DFT results

Formula	Symmetry	System	experimental value	Method	Remark	Result
orthorhombic Ba3MgGe2(010) slab	Ibam	film 15.3 angstroms in thickness	-	r2SCAN	-	electron affinity 1.60 eV
tetragonal HfS(110) slab	I4_1md	film 11.9 angstroms in thickness	-	r2SCAN+SOC	doubtful: it includes the strain energy of another functional's geometry	surface energy 1.73 J/m²
monoclinic Mg6SSe5	C2/m	-	-	HSE06	-	shear modulus (Hill average) 47.32 GPa; Young's modulus (Hill average) 115.5 GPa; Poisson's ratio (Hill average) 0.221; longitudinal speed of sound in a polycrystal 5.746 km/s; transverse speed of sound in a polycrystal 3.439 km/s; elastic Debye temperature 418.7 K
monoclinic Sn4Ge2S3Te3	Pm	As_Te center (next to 6 Sn), 1 out of 6	-	HSE06	-	calculated gap between filled and empty levels 0.000 eV
monoclinic InGeS3	C2/m	sheet, 1L	-	r2SCAN+D3(BJ)-ATM	-	cleavage energy 0.24 J/m²
CeRh2Ge2	I4/mmm	(100) surface, 4.1 Å film	-	EV93	doubtful	net moment 0.11 μB per atom
Sr4Mg3Ag	-	(110) film, thickness: approx. 11 Å, indexing: ordered cell, substitution: Eu for outermost Sr	-	PBEsol	-	mean distance to the nearest neighbour 3.305 Å; height between the outermost atoms 8.584 Å; distance from a replaced site to the nearest atom of the rest of the film 3.347 Å
trigonal Ta2VMoC2	P3m1	neutral Mo_i center, 24-atom supercell, referenced to the pure elements	-	HSE06	doubtful: it includes the strain energy of another functional's geometry	defect formation energy 5.68 eV
AuCuSeS3	P21/m	-	-	PET-MAD-S 1.6 (machine-learned potential)	-	energy of formation -0.12 eV per atom
stannite-type Cu2HgSnTe4	-	-	-	SG4	-	calculated gap between filled and empty levels 0.000 eV
rhombohedral Ta3Ru4Al	R-3m	Nb_Ta center (8-fold site), 1 out of 12	-	r2SCAN+rVV10	-	substitution energy 0.21 eV
AgBiSF2	Cmcm	(100) surface, 3.8 Å film	-	HISS+SOC	-	electron affinity 3.21 eV
monoclinic Li2Ba2ZrS5(010) slab	C2/m	film 6.0 angstroms in thickness	-	HSE06	-	surface energy 0.73 J/m²
trigonal Rh2Co	P-3m1	-	-	r2SCAN+rVV10	-	density of states within about 0.2 eV of the Fermi level 1.139 states/eV per atom; spin polarisation near the Fermi level -22.01 %; largest spin moment on one atom 2.085 μB
monoclinic Bi2S3O12	C2/c	-	Bi2S3O12 (phase not stated): formation enthalpy -607.1 kcal/mol (298 K)	SevenNet-l3i5+D3(BJ) (machine-learned potential)	-	energy of formation -1.45 eV per atom
trigonal CoPtCu4	P-3m1	-	-	EAM (force field)	-	volume 12.1 Å³ per atom
In6Al2N5P3	P1	Ge substituting for Al (next to 1 N), 1 in 4	-	r2SCAN	-	lattice constant a 3.707 Å; lattice constant b 7.091 Å; lattice constant c 11.34 Å; mean distance from the doped site to its nearest neighbour 1.916 Å; change in volume per atom 0.735 %
monoclinic CoCu5Al4	C2/m	-	-	HSE06	-	calculated band gap 0.00 eV
Y2HfP3	I4/mmm	neutral Hf vacancy, 30-atom cell	-	MS-PBEl	-	density of states within about 0.4 eV of the Fermi level 0.149 states/eV per atom
tetragonal SmRu2Ge2	I4/mmm	-	-	PET-OMat-S (machine-learned potential)	-	energy of formation -0.64 eV per atom
Na2ScCrSe4	P2/m	S substituting for Se (next to 1 Cr, 3 Na and 2 Sc), 1 in 16	-	r2SCAN	-	net spin moment of the cell 12 μB; largest spin moment on one atom 3.083 μB
Mg5In2Sn2	-	(001) film, about 12 Å thick (on the ordered crystal's own axes)	-	r2SCAN	doubtful	density of states within about 0.2 eV of the Fermi level 0.358 states/eV per atom
Y3Ni8Ag	R3m	-	-	r2SCAN	-	density of states within about 0.4 eV of the Fermi level 0.799 states/eV per atom
Co3CuAl4	P2/m	(110) surface, 4.6 Å film	-	HSE06	-	net moment 0.46 μB per atom
LaCoC2	Amm2	(010) surface, 11.3 Å film	-	LDA	-	calculated band gap 0.00 eV
orthorhombic MgHfPt2Bi2	Fdd2	-	-	PBEsol	-	density of states within about 0.4 eV of the Fermi level 0.147 states/eV per atom
tetragonal Ra2MgF6	I4/mmm	-	-	PBEsol	-	shear modulus (Hill average) 33.44 GPa; Young's modulus (Hill average) 85.22 GPa; elastic constant C11 118.2 GPa; elastic constant C12 36.99 GPa; elastic constant C13 43.80 GPa
XA-type Fe2CoSi(110) slab	-	film 5.9 angstroms in thickness	-	PBEsol+DMFT	-	largest lasting moment of a d shell in the paramagnet 2.496 μB; largest instantaneous moment of a d shell 2.722 μB
Sr2IrPtSn4	Amm2	-	-	r2SCAN	-	density of states within about 0.4 eV of the Fermi level 0.374 states/eV per atom; shear modulus (Hill average) 30.68 GPa; Young's modulus (Hill average) 79.37 GPa; Poisson's ratio (Hill average) 0.294; longitudinal speed of sound in a polycrystal 3.478 km/s; transverse speed of sound in a polycrystal 1.879 km/s
AgCuAl2Se4	I-42m	-	-	r2SCAN	-	lattice constant a 5.595 Å; lattice constant c 11.77 Å; density 4.878 g/cm³; mean distance to the nearest neighbour 2.444 Å; shortest distance between two atoms 2.420 Å
trigonal Ti6GaSn2	P31m	neutral C_i center, cell size N_atoms = 27	-	optB88-vdW	-	density of states within about 0.4 eV of the Fermi level 0.961 states/eV per atom
cubic Cs2WBr6(111) slab	Fm-3m	film 12.2 angstroms in thickness	-	r2SCAN	-	surface energy 0.09 J/m²